First-principles data

According to HSE06 on r²SCAN geometries, a Zn atom (bonded to 5 O; 3.95 Å from the defect) at an O vacancy (charge +2; the missing O was bonded to 1 In and 3 Zn; nearest metals Zn at 1.9 Å, In at 2.6 Å, Zn at 2.7 Å, Zn at 2.7 Å and Zn at 3.1 Å) in amorphous In-Zn-O with In:Zn = 1:3 (remark: such values missed their lab check; a learned potential made the glass; the sign means little, as η is near 1) has a quadrupole coupling C_Q of ⁶⁷Zn of 18.7 MHz.